First-principles data

## AgF (Fm-3m), on the lattice of NaF
GGA-PBE results
mean Fermi velocity ⟨vF⟩: 2.420 10⁵ m/s

## NiSc (Pm-3m, #221), (001) plane strained biaxially by -1.5%
MS2 results
mean Fermi velocity ⟨vF⟩: 6.249 10⁵ m/s